[r2SCAN+rVV10] monoclinic ZrMo2O8 [C2/m]: electron density of states mass = 1.3 m_e, effective density of conduction states at 300 K = 3.7e+19 per cm³, distance to the next conduction band = 0.21 eV, hole mass = 3.0 m_e, hole density of states mass = 4.4 m_e, effective density of valence states at 300 K = 2.3e+20 per cm³